Simulation summary

0.25 ML O(hcp)/Ru(0001)-(2×2), surface Ru atom (bonded to 9 Ru, and to F of the adsorbate; 1.2 Å below the adsorbate-free surface's top heavy atom; one of 2 alike) beside intact adsorbed MoF6, at a coverage of 0.99/nm² by r²SCAN+rVV10 (remark: partly dissociated, with a bond stretched by over 18%) → shortest bond length Ru-Ru 2.56 Å, longest bond length Ru-Ru 2.75 Å, bond length Ru-F (to the adsorbate) 2.13 Å